First-principles data

When $\mathrm{Si_{N}}$ in beta-trisilicon tetranitride (P6$_3$/m, no. 176) (charge +2, spin 1/2, on the N site with 3 Si at a mean 1.73 Å, about C1 symmetry, nucleus: Si with 1 N at 1.88 Å and 3 Si at 2.21 to 2.33 Å, part of the defect and with the most spin) is calculated with PBEsol on HSE06 geometries, the net spin within the atom's Voronoi cell is 0.302 electrons.

We ran r2SCAN on HSE06 geometries on the ($\mathrm{V_{Hf}}$ + $\mathrm{V_{O}}$) complex in m-hafnium dioxide (charge -3, spin 1/2, on the O site with 3 Hf at a mean 2.08 Å, about C1 symmetry, nucleus: O with 4 Hf at 2.15 to 2.23 Å, 2.23 Å from the atom with the most spin) and found that its net spin within the atom's Voronoi cell is 0.012 electrons.

When B on C's site in 3C-SiC (F-43m) (3C polytype, charge 0, spin 1/2, about C1 symmetry, nucleus: Si with 3 C at 1.89 to 1.90 Å and 1 B at 1.92 Å, 1.92 Å from the atom with the most spin) is calculated with HSE06, the net spin within the atom's Voronoi cell is 0.003 electrons, the atomic s spin population ρ$_s$ (PAW sphere) is -0.002 electrons, the p-projected spin magnetization within the atom's PAW sphere is -0.005 electrons and the d contribution to the site's PAW-sphere spin magnetisation is 0.006 electrons.

When interstitial Nb in diamond cubic Si (Fd-3m) (charge +2, spin 3/2, about Td symmetry, nucleus: Si with 4 Si at 2.35 to 2.36 Å, 4.54 Å from the atom with the most spin, mean of 12 alike) is calculated with DD-PBE0 on HSE06 geometries (remark: sensitive to the k-mesh), the net spin within the atom's Voronoi cell is 0.008 electrons.

We ran DD-PBE0 on HSE06 geometries on C on O's site next to C on O's site in alpha-quartz SiO2 (P3221) (charge +1, spin 1/2, about C1 symmetry, nucleus: Si with 3 O at 1.59 to 1.60 Å and 1 C at 1.88 Å, 3.08 Å from the atom with the most spin) (remark: this charge is never the stable one) and found that its net spin within the atom's Voronoi cell is 0.042 electrons.

When interstitial H in zinc-blende GaP (F-43m) (charge 0, spin 1/2, about C3v symmetry, nucleus: Ga with 4 P at 2.35 to 2.38 Å and 1 H at 2.53 Å, 3.9 Å from the atom with the most spin, mean of 3 alike) is calculated with HSE06 (remark: this charge is never the stable one), the net spin within the atom's Voronoi cell is 0.033 electrons, the atomic s spin population ρ$_s$ (PAW sphere) is 0.015 electrons, the p-projected spin magnetization within the atom's PAW sphere is 0.019 electrons and the d contribution to the site's PAW-sphere spin magnetisation is 0.002 electrons.

We ran HSE06 on Cu on Si's site in zinc-blende SiGe (F-43m) (an ordered alloy, charge 0, spin 1/2, about Cs symmetry, nucleus: Si with 4 Ge at 2.40 to 2.41 Å, 2.4 Å from the atom with the most spin) (remark: not the lowest state that a search found; not HSE06's ground state; probably depends on the cell's size; a mean over unlike nuclei or directions; sensitive to the k-mesh) and found that its net spin within the atom's Voronoi cell is 0.038 electrons, its atomic s spin population ρ$_s$ (PAW sphere) is 0.001 electrons, its p-projected spin magnetization within the atom's PAW sphere is 0.011 electrons and its d contribution to the site's PAW-sphere spin magnetisation is 0.003 electrons.

We ran r2SCAN on HSE06 geometries on $\mathrm{Al_{Sn}}$ in rutile stannic oxide (charge 0, spin 1/2, about C2v symmetry, nucleus: Sn with 6 O at 2.06 to 2.09 Å, 4.14 Å from the atom with the most spin, mean of 4 alike) and found that its net spin within the atom's Voronoi cell is -0.001 electrons.

We ran r2SCAN on HSE06 geometries on the ($\mathrm{C_{N}}$ + $\mathrm{H_{i}}$) complex in disilicon dinitride oxide (Si$_2$N$_2$O) (Cmc2$_1$, no. 36) (charge -1, spin 1/2, about C1 symmetry, nucleus: Si with 1 O at 1.63 Å, 2 N at 1.73 to 1.75 Å and 1 C at 1.77 Å, 2.65 Å from the atom with the most spin) (remark: this charge is never the stable one) and found that its net spin within the atom's Voronoi cell is 0.026 electrons.

When F on O's site next to interstitial H in HfZrO4 (Pc) (polar orthorhombic phase, Hf and Zr in alternate (001) planes, charge +1, spin 1/2, on the O site with 1 Hf and 2 Zr at a mean 2.11 Å, about C1 symmetry, nucleus: Hf with 7 O at 2.05 to 2.24 Å, 3.4 Å from the atom with the most spin) is calculated with HSE06 (remark: this charge is never the stable one), the net spin within the atom's Voronoi cell is 0.017 electrons, the atomic s spin population ρ$_s$ (PAW sphere) is 0.001 electrons and the d contribution to the site's PAW-sphere spin magnetisation is 0.016 electrons.